Calculated properties

When Ca₁₂MgPd₅ (space group Immm) is calculated with r2SCAN, the avg. Bader vol. (Ca) is 19.3 Å3, the avg. Bader vol. (Mg) is 77.0 Å3 and the avg. Bader vol. (Pd) is 44.7 Å3.
When LaPt₄Zn (space group F4̄3m) is calculated with r2SCAN, the avg. Bader vol. (La) is 18.8 Å3, the avg. Bader vol. (Pt) is 19.1 Å3 and the avg. Bader vol. (Zn) is 15.3 Å3.
We ran r2SCAN on Lu₂GeO₅ (space group P2₁/c) and found that its avg. Bader vol. (Lu) is 11.8 Å3, its avg. Bader vol. (Ge) is 8.1 Å3 and its avg. Bader vol. (O) is 14.2 Å3.
We ran r2SCAN+U on Nd₃Ti₄O₁₂ (space group Pnma) and found that its avg. Bader vol. (Nd) is 15.6 Å3, its avg. Bader vol. (Ti) is 7.1 Å3 and its avg. Bader vol. (O) is 12.9 Å3.
We ran r2SCAN on cubic GaV₄Se₈ and found that its avg. Bader vol. (Ga) is 14.6 Å3, its avg. Bader vol. (V) is 10.3 Å3 and its avg. Bader vol. (Se) is 26.2 Å3.
We ran r2SCAN on Ho₂Mn₁₂P₇ (space group P6̄) and found that its avg. Bader vol. (Ho) is 14.8 Å3, its avg. Bader vol. (Mn) is 11.4 Å3 and its avg. Bader vol. (P) is 18.2 Å3.
We ran r2SCAN on tetragonal ruthenium sesquisilicide and found that its avg. Bader vol. (Ru) is 16.9 Å3 and its avg. Bader vol. (Si) is 11.6 Å3.
When BaLaB12 (space group Fm-3m) is calculated with r2SCAN, the avg. Bader vol. (Ba) is 21.2 Å3, the avg. Bader vol. (La) is 20.2 Å3 and the avg. Bader vol. (B) is 8.9 Å3.
We ran r2SCAN on SrBe₂Si₂O₇ (space group Pmn2₁) and found that its avg. Bader vol. (Sr) is 17.9 Å3, its avg. Bader vol. (Be) is 1.4 Å3, its avg. Bader vol. (Si) is 2.7 Å3 and its avg. Bader vol. (O) is 14.5 Å3.
We ran r2SCAN on potassium pentavanadate (space group P31m) and found that its avg. Bader vol. (K) is 19.9 Å3, its avg. Bader vol. (V) is 7.3 Å3 and its avg. Bader vol. (O) is 16.4 Å3.
We ran r2SCAN on Fe₂Rh₄ZnGa (space group P4/mmm) and found that its avg. Bader vol. (Fe) is 10.1 Å3, its avg. Bader vol. (Rh) is 16.2 Å3, its avg. Bader vol. (Zn) is 10.5 Å3 and its avg. Bader vol. (Ga) is 10.9 Å3.
We ran r2SCAN on K₃LiHg₂F₉ (space group P3̄m1) and found that its avg. Bader vol. (K) is 20.1 Å3, its avg. Bader vol. (Li) is 2.9 Å3, its avg. Bader vol. (Hg) is 16.0 Å3 and its avg. Bader vol. (F) is 15.4 Å3.
We ran r2SCAN on Cs₂SeF₆ (space group P3̄m1) and found that its avg. Bader vol. (Cs) is 33.5 Å3, its avg. Bader vol. (Se) is 9.6 Å3 and its avg. Bader vol. (F) is 15.8 Å3.
We ran r2SCAN on Hf₂TiNi₄Sb₄ (space group I4̄2m) and found that its avg. Bader vol. (Hf) is 14.2 Å3, its avg. Bader vol. (Ti) is 11.1 Å3, its avg. Bader vol. (Ni) is 16.2 Å3 and its avg. Bader vol. (Sb) is 27.0 Å3.
When MgCdZn2Te4 (space group I-42m) is calculated with r2SCAN+rVV10, the avg. Bader vol. (Mg) is 7.5 Å3, the avg. Bader vol. (Cd) is 24.1 Å3, the avg. Bader vol. (Zn) is 17.2 Å3 and the avg. Bader vol. (Te) is 45.4 Å3.
When Au₅Ge₂Sb₂ (space group C2/m) is calculated with r2SCAN, the avg. Bader vol. (Au) is 23.7 Å3, the avg. Bader vol. (Ge) is 17.7 Å3 and the avg. Bader vol. (Sb) is 24.1 Å3.
We ran r2SCAN on Sc₃PdAl₂ (space group P4/mmm) and found that its avg. Bader vol. (Sc) is 12.0 Å3, its avg. Bader vol. (Pd) is 26.0 Å3 and its avg. Bader vol. (Al) is 25.4 Å3.
When Cs2Th(PO4)2 (space group I41/amd) is calculated with r2SCAN, the avg. Bader vol. (Cs) is 34.4 Å3, the avg. Bader vol. (Th) is 17.4 Å3, the avg. Bader vol. (P) is 2.8 Å3 and the avg. Bader vol. (O) is 16.4 Å3.
When Pt₃Cd (space group Cmmm) is calculated with r2SCAN, the avg. Bader vol. (Pt) is 16.9 Å3 and the avg. Bader vol. (Cd) is 13.3 Å3.
When AgZn₂In₂ (space group C2/c) is calculated with r2SCAN, the avg. Bader vol. (Ag) is 20.1 Å3, the avg. Bader vol. (Zn) is 17.4 Å3 and the avg. Bader vol. (In) is 23.1 Å3.
When Y₂PtZn₃ (space group Pmm2) is calculated with r2SCAN, the avg. Bader vol. (Y) is 15.8 Å3, the avg. Bader vol. (Pt) is 27.2 Å3 and the avg. Bader vol. (Zn) is 20.4 Å3.
We ran r2SCAN on Zr₂Co₃Pt (space group R3̄m) and found that its avg. Bader vol. (Zr) is 13.9 Å3, its avg. Bader vol. (Co) is 13.6 Å3 and its avg. Bader vol. (Pt) is 21.8 Å3.
We ran r2SCAN on NaPbB5O9 (space group P21/c) and found that its avg. Bader vol. (Na) is 8.8 Å3, its avg. Bader vol. (Pb) is 23.6 Å3, its avg. Bader vol. (B) is 1.4 Å3 and its avg. Bader vol. (O) is 15.1 Å3.
When calcium metasilicate (space group C2/m) is calculated with r2SCAN, the avg. Bader vol. (Ca) is 12.0 Å3, the avg. Bader vol. (Si) is 2.8 Å3 and the avg. Bader vol. (O) is 15.3 Å3.
When RuIr₃O₈ (space group Immm) is calculated with r2SCAN, the avg. Bader vol. (Ru) is 10.9 Å3, the avg. Bader vol. (Ir) is 12.0 Å3 and the avg. Bader vol. (O) is 10.0 Å3.
We ran r2SCAN on Zr3Fe4Ge2 (space group P-62m) and found that its avg. Bader vol. (Zr) is 14.3 Å3, its avg. Bader vol. (Fe) is 15.1 Å3 and its avg. Bader vol. (Ge) is 20.9 Å3.
When ZrPdAs₂ (space group P4/nmm) is calculated with r2SCAN, the avg. Bader vol. (Zr) is 14.0 Å3, the avg. Bader vol. (Pd) is 16.1 Å3 and the avg. Bader vol. (As) is 20.2 Å3.
When Na₄Ga₃Ge₃O₁₂I sodalite is calculated with r2SCAN, the avg. Bader vol. (Na) is 9.5 Å3, the avg. Bader vol. (Ga) is 9.2 Å3, the avg. Bader vol. (Ge) is 8.2 Å3, the avg. Bader vol. (O) is 19.3 Å3 and the avg. Bader vol. (I) is 68.4 Å3.
When La2Zr2O5Se2 (space group I4/mmm) is calculated with r2SCAN, the avg. Bader vol. (La) is 18.8 Å3, the avg. Bader vol. (Zr) is 11.2 Å3, the avg. Bader vol. (O) is 16.7 Å3 and the avg. Bader vol. (Se) is 29.1 Å3.
When Rb₆ZnS₄ (space group P6₃mc) is calculated with r2SCAN+rVV10, the avg. Bader vol. (Rb) is 28.5 Å3, the avg. Bader vol. (Zn) is 13.7 Å3 and the avg. Bader vol. (S) is 37.9 Å3.
We ran r2SCAN on LaYCu4Sn4 (space group P4mm) and found that its avg. Bader vol. (La) is 23.3 Å3, its avg. Bader vol. (Y) is 17.8 Å3, its avg. Bader vol. (Cu) is 16.9 Å3 and its avg. Bader vol. (Sn) is 25.0 Å3.
We ran r2SCAN on Mg2RhIn (space group P4/mmm) and found that its avg. Bader vol. (Mg) is 6.0 Å3, its avg. Bader vol. (Rh) is 30.1 Å3 and its avg. Bader vol. (In) is 31.2 Å3.